Computed values

PtRu2GaAl2 (space group Cmmm) (at 2.5 GPa) was studied in DFT (PBE), where its electronic DOS g(E<sub>F</sub>) equals 0.217 states/eV per atom.

strontium digallide (space group P6/mmm) was studied in DFT (PBEsol), where its electronic DOS g(E<sub>F</sub>) equals 0.421 states/eV per atom and its average Fermi velocity equals 5.867 10⁵ m/s.

Within r2SCAN meta-GGA, SrHfC<sub>4</sub> (space group C2/m) is found to have an electronic DOS g(E<sub>F</sub>) of 0.223 states/eV per atom.

Within r2SCAN meta-GGA, TaMo (space group Cmmm) is found to have an electronic DOS g(E<sub>F</sub>) of 0.699 states/eV per atom, an average Fermi velocity of 6.782 10⁵ m/s, a G<sub>H</sub> of 79.60 GPa, an E<sub>Hill</sub> of 214.7 GPa, a Poisson's ratio (Hill) of 0.348 and an aggregate compressional wave velocity V<sub>P</sub> of 4.984 km s⁻¹.

Sn<sub>4</sub>CuAu<sub>3</sub> (space group P-3m1) (under biaxial strain of -1% in the (0001) plane) was studied in PW91, where its electronic DOS g(E<sub>F</sub>) equals 0.347 states/eV per atom.

Within DFT (PBEsol), AlBSb<sub>2</sub> (space group P3m1) is found to have an electronic DOS g(E<sub>F</sub>) of 0.086 states/eV per atom.

Within DFT (PBE), Mg<sub>6</sub>BSi<sub>2</sub> (space group P-62m) is found to have an electronic DOS g(E<sub>F</sub>) of 0.206 states/eV per atom, a G<sub>H</sub> of 41.65 GPa, an E<sub>Hill</sub> of 102.2 GPa, an elastic constant C<sub>11</sub> of 130.4 GPa, an elastic constant C<sub>12</sub> of 28.62 GPa and an elastic constant C<sub>13</sub> of 37.58 GPa.

α-tin monoxide (under biaxial strain of -1.5% in the (001) plane) was studied in rev-vdW-DF2, where its electronic DOS g(E<sub>F</sub>) equals 0.022 states/eV per atom, its strain-induced change in total energy equals 4.622 meV atom⁻¹ and its average of the two in-plane principal stresses (tension taken as positive) equals -2.595 GPa.

Within DFT (PBEsol), VW (space group Cmmm) (+2% (001) biaxial strain, out-of-plane dimension fixed) is found to have an electronic DOS g(E<sub>F</sub>) of 0.942 states/eV per atom, an average Fermi velocity of 4.791 10⁵ m/s, a strain-induced change in total energy of 20.19 meV atom⁻¹ and an average of the two in-plane principal stresses (tension taken as positive) of 10.74 GPa.

NbMoS4 (space group P-6m2) (at 0.5 GPa) was studied in PBE+D3(BJ), where its electronic DOS g(E<sub>F</sub>) equals 0.430 states/eV per atom.

Pb2BiTaO6 (space group P4/mmm) was studied in r2SCAN meta-GGA, where its electronic DOS g(E<sub>F</sub>) equals 0.171 states/eV per atom.

zinc-blende SnGe (P = 3 GPa) was studied in DFT (PBE), where its electronic DOS g(E<sub>F</sub>) equals 0.025 states/eV per atom.